DFT results

Crystal & Space group & System & Theory & Result \\
\hline
Mo2O3 & R-3c, #167 & (10-17) facet & r2SCAN meta-GGA & surface energy 2.21 J/m2 \\
Al4MgCaC4 & P2/m, #10 & wavelength: 405, thickness: 400, diameter: 20, bias: 0.8, gap: HSE06, bands: semilocal & a photodiode's simulation (drift-diffusion, with HSE06's gap and AMSET on r2SCAN's bands) & photodiode bandwidth 18.27 GHz; quantum efficiency at 405 nm 33 %; bandwidth-efficiency product 6.07 GHz; saturation current density 7089.2 A/cm² \\
α′-Ag3In & Pm-3m & - & r2SCAN+rVV10 & plasma frequency along a 8.63 eV; plasma frequency along b 8.63 eV; plasma frequency along c 8.63 eV; highest plasma frequency of any direction 8.63 eV \\
Al5BO5 & R3 & (10-11) surface & r2SCAN meta-GGA & surface energy 1.27 J/m2 \\
BaOs4Si4 & I4/m & - & r2SCAN meta-GGA & magnetic moment 0.00 μB/atom \\
Si16BC14N & Pmm2 & - & r2SCAN meta-GGA & density 3.20 g/cm³; energy above competing phases 52 meV/atom; cohesive energy 6.30 eV/atom \\
Cu3Ge18O32 & Cm & - & r2SCAN meta-GGA & lowest plasma frequency of any direction 0.50 eV; highest plasma frequency of any direction 2.67 eV; plasma frequency along a 0.50 eV; plasma frequency along b 2.67 eV; plasma frequency along c 1.83 eV; root-mean-square Fermi velocity 5.38 10⁵ m/s \\
Pt2CuO4 & I41/a, #88 & - & r2SCAN+U & bulk modulus 113 GPa \\